## V atom occupying an Ni site in amorphous Ni55W45, average over sites
DFT (r2SCAN) results
remark: not checked against measurements; a learned potential made the glass; only 1 site gave a value; sites were chosen for an easy hop of the host's atom
migration barrier into a neighboring Ni vacancy: 0.17 eV